crystal; case; method; R(F-H) in the transition-state geometry, new bond [angstrom]; TS bond length of the Ge–H bond that is cleaved [angstrom]; TS bond length of the Ge–F bond that is cleaved [angstrom]; minimum possible magnitude of the imaginary frequency at the saddle point [cm-1]
otherwise adsorbate-free Si(001)-(2×1); reaction F* + H* → HF(g) (recombinative desorption) at facing atoms of two dimer rows (Ge-F and Ge-H), A = 2.36 nm² per surface cell; r2SCAN+rVV10; 1.31; 1.79; 2.08; 1151